Computed values

formula	symmetry	case	theory	remark	nearest-neighbour Pb–Si distance, charge state +1 [Å]	lead displacement from the lattice site in the +1 charge state [Å]
diamond cubic silicon	Fd3̄m	Pb_Si	DD-RSH-CAM	this charge state isn't settled	2.57	0.06